MgScTi4Co6 (I4/mmm), at a pressure of 10 GPa by PBEsol -> average volume per atom 12.4 Å^3/atom